Calculations on AlN(10-10), with one NH2 on each top Al and one H on each top N, after replacing 6.5 NH2 per nm² by F (A = 0.93 nm² per surface cell) with HSE06//r2SCAN+rVV10 yield a valence band maximum of the slab's upper half relative to vacuum of -9.18 eV and an E_CBM − E_vac for the slab's top half of -2.97 eV.